Simulation summary

When Ba1 Ge2 Rh3 in #191 is calculated with GGA-PBEsol, the bulk modulus is 142 GPa.

When a neutral Y vacancy (site 1 of 3) in LaY3O6 in R3 (30-atom cell) is calculated with GGA-PBEsol, the theoretical widest gap near the Fermi level is 4.013 eV and the theoretical gap between filled and empty levels is 0.000 eV.

When NbPt2 in Immm is calculated with HSE, the theoretical band gap is 0.0 eV.

We ran rVV10 on a neutral selenium vacancy (site 2 of 5) in ordered GaSe0.625S0.375 in #156 (vs. pure elements, 48 atoms/cell) and found that its formation energy is 2.5 eV.